DFT results

F-43m BAs(111)B/R-3m RbTmS2(0001) junction | r²SCAN+rVV10 with HSE06 band edges (remark: 4f levels left out) | VBO (BAs − RbTmS2) 0.462 eV | CBO (BAs − RbTmS2) -0.967 eV
P-3m1 HfSe2(0001)/P213 FeSi(100) | r²SCAN+rVV10 | work of separation 0.916 J m-2 | shortest interatomic distance across the interface 2.35 angstrom | interfacial dipole 0.516 eV
amorphous SiO2/HfO2 with an oxide layer of 75% La and 25% Ge | r2SCAN (remark: a learned potential made the glass) | shift in threshold voltage -0.543 V | added stack thickness Δt 2.84 angstrom | (E − E_crystalline oxide) per cation -0.444 eV
Al(111) on CaF2(111) (fluorite structure) | r²SCAN+rVV10 with HSE06 band edges | Schottky barrier height for electrons 2.77 eV
Fm-3m K2O(110)/P-4m2 AlGaAs2(100) [zincblende (110)], fit 3 | r²SCAN+rVV10 | work of separation 1.38 J m-2 | shortest interatomic distance across the interface 1.71 angstrom | interfacial dipole -2.92 eV
R-3m CuGaO2(11-20)/Pnma CaH2(001) | r²SCAN+rVV10 | work of separation 1.22 J m-2 | shortest interatomic distance across the interface 1.59 angstrom | interfacial dipole 1.27 eV
P-62m CaP(10-10)/I-42d CuInS2(110) | r²SCAN+rVV10 | work of separation 1.35 J m-2 | shortest interatomic distance across the interface 2.28 angstrom | interfacial dipole -2.05 eV
I4/mmm TiAl3(101)/R-3m B(11-20) | r²SCAN+rVV10 | shortest interatomic distance across the interface 2.13 angstrom | interfacial dipole 0.900 eV
Pnma NiSi(111)/F-43m InAs(100) interface | r²SCAN+rVV10 with HSE06 band edges (remark: this method failed a lab check: a barrier's change between two metals on one substrate) | Schottky barrier height for electrons -0.0397 eV | Schottky barrier height for holes 0.330 eV
Zr-terminated orthorhombic perovskite-type CaZrO3(010) with an Au(001) overlayer | r²SCAN+rVV10 with HSE06 band edges | Schottky barrier height for electrons 2.85 eV
Cmce Ga(001) on P63/mmc Na3P(0001) | r²SCAN+rVV10 | shortest interatomic distance across the interface 2.36 angstrom | interfacial dipole 2.14 eV
I41/amd Mo2N(001)/Pa-3 RuSe2(100) interface | r²SCAN+rVV10 with HSE06 band edges (remark: this method failed a lab check: a barrier's change between two metals on one substrate) | Schottky barrier height for electrons 0.0594 eV | Schottky barrier height for holes 1.17 eV
Fm-3m Ca(110)/Imma Ca3GeO(121) | r²SCAN+rVV10 | shortest interatomic distance across the interface 2.61 angstrom | interfacial dipole 1.31 eV
I-42d CuAlS2(101)/P63mc ZnO(11-20) | r²SCAN+rVV10 | work of separation 1.26 J m-2 | shortest interatomic distance across the interface 1.76 angstrom | interfacial dipole 0.380 eV
Im-3m Ta(110)/P42/nmc ZrO2(101), fit 2 | r²SCAN+rVV10 (remark: this method failed a lab check: work of separation) | work of separation 2.42 J m-2
a-Al0.8B0.2O0.6N0.6 on top of GaN | r²SCAN with hybrid band edges (remark: a learned potential made the glass) | VBO (GaN − Al0.8B0.2O0.6N0.6) -0.0340 eV
AlP/ZnSe on GaAs0.5P0.5(110) | HSE06 + SOC (remark: this method failed a lab check: barrier for electrons) | CBO (ZnSe − AlP) 0.237 eV
P4/nmm LaOF(100)/Fd-3m Ge(110), fit 3 | r²SCAN+rVV10 | work of separation 1.25 J m-2 | shortest interatomic distance across the interface 1.92 angstrom | interfacial dipole -3.02 eV
C2/c GdNbO4(010)/P21/c La2SiO5(100) junction | r²SCAN+rVV10 with HSE06 band edges (remark: 4f levels left out) | VBO (GdNbO4 − La2SiO5) -0.690 eV | CBO (GdNbO4 − La2SiO5) -1.75 eV
Cmcm YSi(001)/Ia-3 Mg3P2(110) interface | r²SCAN+rVV10 with HSE06 band edges (remark: this method failed a lab check: a barrier's change between two metals on one substrate) | Schottky barrier height for electrons 0.308 eV | Schottky barrier height for holes 1.92 eV
PbBi2Te4/WSi2N4 bilayer | HSE06 with r²SCAN's spin-orbit shift | calculated energy gap of WSi2N4 2.73 eV
F-43m DyNiSb(110) on Fm-3m Mg2Ge(110) | r²SCAN+rVV10 with HSE06 band edges (remark: 4f levels left out) | VBO (DyNiSb − Mg2Ge) 0.208 eV | CBO (DyNiSb − Mg2Ge) 0.219 eV
P6/mmm HfB2(0001)/P-3m1 Ge2As2Te5(0001) | r²SCAN+rVV10 (remark: this method failed a lab check: work of separation) | work of separation 2.17 J m-2
F-43m InSb(110)/F-43m CdS(110) | r²SCAN+rVV10 | work of separation 0.446 J m-2 | shortest interatomic distance across the interface 2.53 angstrom | interfacial dipole -0.448 eV